DFT results

Crystal; Symmetry; Case; Theory; Remark; Result
Ti3Fe2Al; P4/mmm; -; mBEEF; doubtful: a missing or small moment may come from starting with too little spin, or none; density of states within about 0.4 eV of the Fermi level 0.667 states/eV per atom
CaMgTi2O6; R3; neutral Ca vacancy, 40-atom cell, from the pure elements; SevenNet-0 (machine-learned potential); -; formation energy 7.96 eV
LaBrI2; -; Se on the Br site (Se_Br) in a sheet, 1 in 8; HISS; -; electron affinity 5.12 eV
niobium monoxide; Pm-3m; S on the O site (S_O), 1 in 12; GGA-PBEsol; -; density of states within about 0.4 eV of the Fermi level 0.418 states/eV per atom
BeCdSn2As4; I-42m; neutral Sn vacancy, 32-atom cell; DFT-LDA; -; calculated gap between filled and empty levels 0.000 eV
Sn3TaS2Se6; P2/m; atomically thin sheet, 2 layers; r²SCAN+D3(BJ); -; cleavage energy 0.32 J/m²
AlGaInSb3; P3m1; Ge on the In site (Ge_In) (site 1 of 2), 1 in 6; r²SCAN; -; "lattice constant a 4.451 Å; lattice constant c 21.70 Å; mean distance from the doped site to its 4 nearest neighbours 2.699 Å; change in volume per atom -0.237 %"
SmNi2B2C; I4/mmm; (100) surface, 5.4 Å film; SevenNet-0 (machine-learned potential); -; surface energy 1.58 J/m²